Computed values

Ta4C2SbAs (P-6m2), (11-20)-oriented surface, 6.6 Å film by HSE06 → density of electronic states g(E) within roughly 0.2 eV on either side of the Fermi level 0.394 states/eV per atom
Y4Ge2N (I4/mmm), (001) surface, 15.1 Å film by TM → density of electronic states g(E) within roughly 0.2 eV on either side of the Fermi level 0.631 states/eV per atom
Ca3RhIn3Ge2, (10-10) film, about 13 Å thick (on the ordered crystal's own axes), with Ba for the outermost Ca by optPBE-vdW → density of electronic states g(E) within roughly 0.2 eV on either side of the Fermi level 0.634 states/eV per atom
HfZr3S6 (C2/m) by optB88-vdW → density of electronic states g(E) within roughly 0.2 eV on either side of the Fermi level 0.475 states/eV per atom
Nb5W3 (P4/mmm) by PBEsol → density of electronic states g(E) within roughly 0.2 eV on either side of the Fermi level 0.801 states/eV per atom, Hill-averaged shear modulus G_H 65.09 GPa, E_Hill 178.3 GPa, C11 368.2 GPa, C12 158.5 GPa, C13 162.4 GPa
NbCoSi (P4/nmm), (001)-oriented surface, 6.2 Å film by HSE06 → density of electronic states g(E) within roughly 0.2 eV on either side of the Fermi level 0.362 states/eV per atom
YSc2Te4 (C2/m) by HSE03 → density of electronic states g(E) within roughly 0.2 eV on either side of the Fermi level 0.421 states/eV per atom
In2PSb (P2_1/m) by PBEsol → density of electronic states g(E) within roughly 0.2 eV on either side of the Fermi level 0.374 states/eV per atom
rocksalt cerium nitride by WC → density of electronic states g(E) within roughly 0.2 eV on either side of the Fermi level 1.416 states/eV per atom, ⟨v_F⟩ 2.063 10⁵ m/s
YRh2B2C (I4/mmm), (100) surface, 7.5 Å film by HISS+SOC → density of electronic states g(E) within roughly 0.2 eV on either side of the Fermi level 0.188 states/eV per atom
NiAl5, (110)-oriented slab, about 8 Å thick, with Co for the outermost Al by PBEsol+SOC → density of electronic states g(E) within roughly 0.2 eV on either side of the Fermi level 1.080 states/eV per atom, largest atomic spin magnetic moment 1.451 Bohr magnetons, highest atom-resolved orbital moment m_L in absolute value 0.155 Bohr magnetons
SrLa3Zn2 (P4/mmm), (101)-oriented surface, 14.5 Å film by HSEsol → density of electronic states g(E) within roughly 0.2 eV on either side of the Fermi level 0.859 states/eV per atom
MnGaAl2 (I4/mmm), (100)-oriented surface, 7.5 Å film by SOGGA → density of electronic states g(E) within roughly 0.2 eV on either side of the Fermi level 0.587 states/eV per atom, DOS spin polarization near E_F -18.68 %, largest atomic spin magnetic moment 3.249 Bohr magnetons
La2Ni3Si2 (C2/m), (001)-oriented surface, 5.9 Å film by HSE12 → density of electronic states g(E) within roughly 0.2 eV on either side of the Fermi level 0.310 states/eV per atom
Hf2RhZn (P4/mmm), (110)-oriented surface, 9.3 Å film by PBEsol → density of electronic states g(E) within roughly 0.2 eV on either side of the Fermi level 0.799 states/eV per atom
ScMoC2 (P6_3/mmc), (11-20)-oriented surface, 4.7 Å film by HSE06 → density of electronic states g(E) within roughly 0.2 eV on either side of the Fermi level 0.423 states/eV per atom
BaPt2Sb2 (C2/m), (110)-oriented surface, 14.3 Å film by PBEsol → density of electronic states g(E) within roughly 0.2 eV on either side of the Fermi level 0.478 states/eV per atom
Ru5Rh (P-6m2), (11-20) surface, 4.0 Å film by r2SCAN → density of electronic states g(E) within roughly 0.2 eV on either side of the Fermi level 1.522 states/eV per atom
Ti3Ni (Cmcm), (001)-oriented surface, 8.2 Å film by LDA → density of electronic states g(E) within roughly 0.2 eV on either side of the Fermi level 1.499 states/eV per atom
HfV2P (Cmcm), (100) surface, 6.7 Å film by PBEsol → density of electronic states g(E) within roughly 0.2 eV on either side of the Fermi level 0.990 states/eV per atom
Sc2Ag3 (I4/mmm), (110)-oriented surface, 9.8 Å film by PBEsol → density of electronic states g(E) within roughly 0.2 eV on either side of the Fermi level 0.833 states/eV per atom
MgAg2Cu, (110)-oriented slab, about 11 Å thick by LDA → density of electronic states g(E) within roughly 0.2 eV on either side of the Fermi level 0.320 states/eV per atom
SrMgAg (P4/nmm) by HSE06 → density of electronic states g(E) within roughly 0.2 eV on either side of the Fermi level 0.580 states/eV per atom
Sn2Te2Se (R-3m), nanosheet, 1 layer by r2SCAN+rVV10 (remark: doubtful: the k-mesh, or the interpolation on it, may be too coarse) → density of electronic states g(E) within roughly 0.2 eV on either side of the Fermi level 0.419 states/eV per atom